{"formula": "InH + O channel of gas-phase In(O)H dissociation", "xc": "CCSD(T)//ωB97X-D3(BJ)", "remark": "not checked against measurements", "bond dissociation energy at 0 K [eV]": 3.42}